DFT results

| Crystal | System | Method | Remark | Result |
|---|---|---|---|---|
| amorphous SiO₂ with 4.1 OH/nm² | reaction [C8H18O3P]* + Ru(tmm)(CO)3 → [C8H18O3P]Ru(tmm)(CO)2* + CO (Ru(tmm)(CO)3 = tricarbonyl(trimethylenemethane)ruthenium) at a full inhibitor layer of octylphosphonic acid (bound by OctPO3H2 + OH* → PC8H18O3* + H2O; 4.1 per nm²), less one molecule per cell,, simulation cell cross-section 1.45 nm² | r2SCAN+rVV10 | an unconfirmed saddle; one patch of a glass that a learned potential made; the reference layer relaxed to a lower form; the slab has a lower form | Bader charge on the reacting O atom in the transition state -1.46 e; Bader charge on the reacting Ru atom in the transition state 0.86 e; Bader charge on the reacting C atom in the transition state 1.17 e |
| amorphous HfO2 with 6.7 OH per nm² | reaction O-H* + Hf(NMe2)4 → O-Hf(NMe2)3* + HNMe2 (Hf(NMe2)4 = tetrakis(dimethylamido)hafnium) at a full inhibitor layer of 1-hexyne (bound by BuCCH + OH* → C6H9* + H2O; 5.0 per nm²), less one molecule per cell,, 1.19 nm² cell | r2SCAN+rVV10 | a surface atom is drawn up, over an unknown barrier; an unconfirmed saddle; one patch of a glass that a learned potential made | Bader charge on the reacting O atom in the transition state -1.31 e; Bader charge on the reacting H atom in the transition state 0.56 e; Bader charge on the reacting Hf atom in the transition state 2.50 e; Bader charge on the reacting N atom in the transition state -1.25 e |